{"compound": "amorphous Si3N4 with 4.3 NH2 and 4.3 NH per nm²", "system": "N atom (in C6H18HfN3; bonded to 2 C and Hf, and to Si of the surface) of the adsorbed product of the step N-H* + Hf(NMe2)4 → N-Hf(NMe2)3* + HNMe2, coverage 0.86 per nm²", "method": "r2SCAN on r2SCAN+rVV10 geometries", "remark": "one small patch, and a learned potential made the glass; the surface is metastable, as it has a lower form; the product may have lower forms", "initial-state Bader charge of N (no core hole) [e]": -1.37, "Bader charge of N with the core hole (hole charge included) [e]": -1.26, "gain in QTAIM electron population of the adsorbate due to the core hole (exaggerates the charge transfer)": 0.21}